[DFT-r2SCAN] Hf3Rh4As4 (space group Pm, No. 6): mean Bader charge on hafnium atoms = 1.73 e, mean Bader charge on rhodium atoms = -0.66 e, mean Bader charge on arsenic atoms = -0.64 e
[DFT-r2SCAN] Ba4Au3 (space group C2/m, No. 12): mean Bader charge on barium atoms = 1.09 e, mean Bader charge on gold atoms = -1.45 e
[r2SCAN+rVV10] Hg3Ga2I2 (space group P2/m, No. 10): mean Bader charge on mercury atoms = -0.07 e, mean Bader charge on gallium atoms = 0.56 e, mean Bader charge on iodine atoms = -0.46 e
[DFT-r2SCAN] monoclinic Ba2TiO4: mean Bader charge on barium atoms = 1.58 e, mean Bader charge on titanium atoms = 2.14 e, mean Bader charge on oxygen atoms = -1.33 e
[DFT-r2SCAN] ScRhCuZn (space group I-4m2): mean Bader charge on scandium atoms = 1.55 e, mean Bader charge on rhodium atoms = -1.12 e, mean Bader charge on copper atoms = -0.40 e, mean Bader charge on zinc atoms = -0.03 e
[r2SCAN+rVV10] La6CoTe2 (space group P-62m): mean Bader charge on lanthanum atoms = 0.77 e, mean Bader charge on cobalt atoms = -1.63 e, mean Bader charge on tellurium atoms = -1.51 e
[DFT-r2SCAN] Yb5Si4 (space group Pnma, No. 62): mean Bader charge on ytterbium atoms = 1.36 e, mean Bader charge on silicon atoms = -1.70 e
[r2SCAN+rVV10] Tl3U3NpS8 (space group R-3m, No. 166): mean Bader charge on thallium atoms = 0.61 e, mean Bader charge on uranium atoms = 1.97 e, mean Bader charge on neptunium atoms = 1.88 e, mean Bader charge on sulfur atoms = -1.20 e